Computed values

According to HSE06, Sn2 Y1 Zn1 (space group P4/nmm, no. 129) has a density of states within about 0.2 eV of the Fermi level of 0.357 states/eV per atom.